aluminum on the hafnium site near the interface of a-HfO2 on a-InGaZn4O7, 1.0 Å from interface 1 in a-HfO2, coordinated by 5 O
functional: TASK
remark: one site in one model; one charge is only metastable; the glass itself may hold the carrier; the same calculation in HSE06 missed its lab check
transition level above valence band of amorphous InGaZn4O7 (0/-1): -0.01 eV